Simulation summary

- HCHO adsorbed on Ir(111) already carrying 2.9 PF₃ adsorbates per square nanometre, simulation cell of 1.03 nm² in the surface plane: rev-vdW-DF2 (remark: this method missed its lab check on clean surfaces) adsorption energy (negative if bound) -1.07 eV
- quartz (silicon(IV) oxide) (P3₂21), nearest-neighbor P_Si–Sn_Si pair, total spin moment of 1 μB in the 0 charge state and 0 μB in the -1 charge state, with a metastable structure in the -1 charge state: HISS (remark: such values missed their lab check) vertical emission energy if radiative (electron capture at charge 0) 1.21 eV, vertical photoionization energy (electron release from charge -1) 4.54 eV, vertical emission energy if radiative (hole capture at charge -1) 4.44 eV, vertical photoionization energy (hole release from charge 0) 7.76 eV
- a free-standing (111) film of 6 cation layers cut from monoclinic (P21/c) ZrO2, bare, doped with 1 Ti for Zr per 49 Å² cell, dopants in the middle layers: one-shot HSE06 on r2SCAN+rVV10 orbitals and geometries (remark: not checked against measurements) solution energy (taking up rutile TiO2 and giving off monoclinic ZrO2) 0.418 eV per Ti
- hydroxylated anatase TiO₂(001) at a terminal OH coverage of 4.7 nm⁻², Cl atom (bonded to Mo) of intact adsorbed MoO2Cl2, surface coverage 0.78 nm⁻²: r2SCAN+rVV10 (remark: the real surface's full reconstruction is left out) bond length Cl-Mo 2.26 Å, height above the adsorbate-free surface's top heavy atom 2.9 Å
- V_O near the a-Al₂O₃/1L-MoS₂ interface, distance to interface 2 = 2.6 Å, in a-Al₂O₃, Al coordination number 3: HISS (remark: one site in one model; a nearby site is lower; a lower state of another sort isn't counted; not converged with the cell's size; a lower structure may be missing; the same calculation in HSE06 missed its lab check) transition level above valence band of monolayer MoS2 (+2/+1) 1.93 eV
- amorphous indium gallium zinc oxide with an atomic ratio of In:Ga:Zn = 2:1:2, O atom (of a hydroxyl; neighbours Zn at 2.00 Å (which has 4 O), Zn at 2.05 Å (4 O), Zn at 2.06 Å (4 O); H at 0.980 Å; 0.98 Å from the defect) at interstitial H (charge -1; as a hydroxyl; nearest metals Zn at 2.3 Å, Zn at 2.4 Å, In at 2.4 Å, Zn at 2.5 Å and Ga at 3.3 Å): LAK on r2SCAN geometries (remark: such values missed their lab check; a learned potential made the glass; it may ionize in a larger cell; metals trap two of the electrons, and in HSE06 such forms are almost never as stable as charge +1) quadrupole coupling C_Q of ¹⁷O -5.58 MHz, field-gradient asymmetry η 0.24
- amorphous indium gallium zinc oxide with an atomic ratio of In:Ga:Zn = 2:3:1, O atom (bonded to 1 In and 2 Ga at 1.82 to 2.36 Å), non-defective cell, melt-quench realization 3: r2SCAN with semicore states (remark: such values missed their lab check; a learned potential made the glass) quadrupole coupling C_Q of ¹⁷O 4.42 MHz
- amorphous indium gallium zinc oxide with an atomic ratio of In:Ga:Zn = 1:3:2, O atom (bonded to 2 Ga and 2 Zn; 3.53 Å from the defect) at interstitial H (charge -1; as a hydroxyl; nearest metals Ga at 2.4 Å, Zn at 2.5 Å, In at 2.6 Å, Zn at 2.8 Å and Zn at 2.8 Å): LAK on r2SCAN geometries (remark: such values missed their lab check; a learned potential made the glass; metals trap two of the electrons, and in HSE06 such forms are almost never as stable as charge +1) quadrupole coupling C_Q of ¹⁷O 2.67 MHz
- Ga-doped tetragonal (P42/nmc) ZrO₂ with Ga on 12.5% of cation sites and compensating vacancies on 3.12% of O sites, polar-phase (111) in-plane lattice, ε∥ = +2%, this phase in its lowest-energy epitaxial orientation, single quasirandom Zr₂₈Ga₄O₆₂ supercell: PBEsol (remark: the same calculation in r2SCAN+rVV10 missed its lab check; the polar phase is strongly distorted; the tetragonal cell is distorted, and is tetragonal only on average) energy relative to the polar Pca21 film -27.3 meV per formula unit
- TiTaN2 (I41/amd), O trapped at a vacancy of N, O next to 3 Ta and 3 Ti and 2 N, including the vacancy's formation, O taken from H2O with release of H2, removed N referred to the pure element: r2SCAN (remark: not checked against measurements; the real crystal is probably full of vacancies, unlike this ideal one) solution energy (without zero-point energy) 1.02 eV, solution energy (with zero-point energy) 0.78 eV
- YAG (yttrium aluminium garnet), Ir_Al, substitutional site 16a, coordination number 6 with O ligands, mean bond length at the site 1.92 Å: HSE06 (remark: a further charge may be stable; the carriers may be the host's own; a charge may not be stable) highest stable charge 3 e, lowest stable charge -4 e
- AlH(CH3)2 adsorbed on Al-terminated Al3Ti(110) precovered with 3.6 N(CH3)2 per nm², 1.4 nm² cell: r2SCAN+rVV10//rev-vdW-DF2 (remark: the same calculation in rev-vdW-DF2 missed its lab check on clean surfaces; the layer rearranges into a higher form than its reference, and a lower one may exist; an adsorbed state may be short-lived; it may split as it lands) adsorption energy (negative if bound) -1.28 eV
- outward diffusion of H at the Mo/Si-terminated tetragonal MoSi2(110) surface, the most weakly bound atom of an adsorbed layer of 9.3 H atoms/nm² (5 per cell), with the others left on the surface, from its most stable site 2.15 to 4.3 Å deep to that up to 2.15 Å deep, no tunneling: r2SCAN+rVV10 + harmonic transition-state theory on rescaled rev-vdW-DF2 geometries and vibrations (remark: not checked against measurements) log10 of the rate constant in s⁻¹ (200 °C) 8.2, log10 of the rate constant in s⁻¹ (300 °C) 9.1, log10 of the rate constant in s⁻¹ (400 °C) 9.7
- InGaZnO4 (P2/m), N on O's site next to Zn on Ga's site, with its cations ordered, on the O site with 2 Ga + 2 Zn neighbours at a mean 1.99 Å, net spin 2 μB at charge +2 and 1 μB at charge +1, in a metastable form at charge +2: r2SCAN + one-dimensional multiphonon theory with HSE06 coupling (remark: one charge is never the lowest (negative U); other routes probably dominate; such values missed their lab check badly, and real capture can be far faster) direct multiphonon capture cross-section at 300 K (hole capture at charge +1) 3.5e-22 cm²
- GaP (F-43m), interstitial Ni at the P core of the perfect 60° dislocation, Burgers vector 1/2⟨110⟩, line along ⟨110⟩, glide plane (111), core structure: glide set, with a 5/7 ring and a single period, one defect per 15.4 Å of line: r2SCAN (remark: not checked against measurements) transition level above the bulk valence band (+2/0, at the core) 0.54 eV, transition level above the bulk valence band (+1/0, in the bulk) 0.22 eV
- bilayer of GaSe-type In2SSe (S-In-In-Se from the bottom) on InSe in AbbA BaaB stacking, registry given bottom first, anions in caps, strained to a shared lattice constant a: LDA (remark: not checked against measurements) interlayer spacing between the facing atomic planes 2.899 Å, electrostatic potential step (vacuum above minus below) 116.8 mV, interlayer shear mode of rigid layers 13.3 cm-1, interlayer breathing mode of rigid layers 26.2 cm-1